1. the second intermediate in the aqueous cleavage of the Si-O bond of Si(OSiH3)F2-OSiH3 (a cluster model of SiO2) by HCl, 3 further explicit waters, etchant at 1 mol/L, its parts already together, associative path; at this point: adduct: B3LYP-D4/C-PCM Si-O distance (bond to the leaving group) 1.860 Å, Si-Cl distance (new bond) 2.235 Å, angle between the new bond and the bond to the leaving group 91 degrees
2. cubic Sc2O3 in Ia-3, F on O's site, with the pure elements as reservoirs: r2SCAN with HSE06 band edges (remark: not checked against measurements) formation energy with Fermi level in mid gap -0.95 eV, most stable charge with Fermi level in mid gap 1 e